Calculated properties

chlorine interstitial near the heterointerface of an amorphous Al2O3 film on amorphous InGaZnO4, amorphous InGaZnO4 side of interface 1, depth 0.9 Å, bound to 1 Ga and 1 Zn in the +1 charge state, 1 Ga and 1 Zn in the -1 state
functional: hybrid DFT (HSE06)
remark: one site in one model; a metastable level; the glass itself may hold the carrier; includes a wider rearrangement of the stack; involves a charge at which the stack's own anions bond to each other; the defect moves or rebonds away from this site; this method missed its lab check
E_t − E_v (+1/0), a-InGaZnO4: 1.68 eV
(+1/0) charge transition level below the CBM of amorphous InGaZnO4: 0.94 eV
E_t − E_v (+1/0), a-Al2O3: 1.28 eV
(+1/0) charge transition level below the CBM of amorphous Al2O3: 4.15 eV

indium substituting for silicon near the interface of amorphous SiO2 on amorphous InGaZnO4, model 2, a-SiO2 side, 5.7 Å from interface 1, site with 4 O nearest neighbors
functional: HISS
remark: one site in one model; involves a charge at which the stack's own anions bond to each other; the same calculation in HSE06 missed its lab check
E_t − E_v (+1/0), a-InGaZnO4: 0.36 eV